First-principles data

rVV10 gives neutral antisite Sn on the Si sublattice in Sn₂SiGeC₄ [P4̄m2] (32-atom cell, from the pure elements) (remark: doubtful: it includes the strain energy of another functional's geometry) an E_form of 2.31 eV.
DFT (LDA) gives a Pb-on-Ge substitution (site 1 of 2) in PtPd₃Ge₂Si₂ [Pm] (25% Pb) an a-axis length of 5.691 Å, a b lattice parameter of 3.576 Å, a c of 6.165 Å, an average distance from the impurity site to the 8 nearest atoms of 2.774 Å and a relative change in volume per atom of 4.276 %.
DFT-r2SCAN predicts that a (0001)-oriented surface of hexagonal-diamond Ge [P6₃/mmc] (6.6 Å film, hydrogen-capped) has a valence band maximum below the vacuum level of 4.59 eV.
DFT-PBE gives a Hf-on-La substitution (6-fold site) in La₄Ti₃O₁₂ [R3̄] (1 in 8) an a-axis length of 5.562 Å, a c of 26.34 Å, an average distance from the impurity site to the 6 nearest atoms of 2.138 Å and a relative change in volume per atom of -1.387 %.